Calculated properties

Crystal, Symmetry, Case, Method, Remark, Highest phonon wavenumber at q = 0 (without LO–TO splitting) [cm⁻¹]
tetragonal SrCdF₄, P4/mmm, -, PET-MAD-S 1.6 (machine-learned potential), without LO-TO splitting, 380
AgAsBr4, C2/m, -, vdW-DF-cx, without LO-TO splitting, 222
tetragonal YSc₂InN₄, I4̄m2, -1% biaxial strain parallel to (001), DFT (PBE), without LO-TO splitting, 493
Hg6S5Se, P-4m2, -, PBE+D3(BJ), without LO-TO splitting, 263